YScN2 in I41/amd, (110) surface, 16.6 Å film
functional: PBEsol
electron affinity (EA): 2.73 eV

Sr2OsH6 in Fm-3m, (110) surface, 8.0 Å film
functional: r2SCAN
electron affinity (EA): 1.94 eV

rhombohedral Al3B2As5 in R3m, (11-20) slab, 3.7 Å thick
functional: r2SCAN
electron affinity (EA): 4.18 eV

monoclinic HgSn2Pb2S5 in Cm, (010) slab, 8.3 Å thick
functional: r2SCAN
electron affinity (EA): 3.33 eV